rev-vdW-DF2 gives Rh(EtCp)(cod) adsorbed on Rh(211) (cod: 1,5-cyclooctadiene) (remark: some starts fell apart, so it may be short-lived) a minimum Rh-Rh bond length between adsorbate and surface of 2.70 angstrom, a shortest C–Rh bond length between adsorbate and surface of 2.04 angstrom, a length of the longest C-C bond within the adsorbed species of 1.54 angstrom and a largest Rh-C bond length inside the adsorbate of 2.23 angstrom.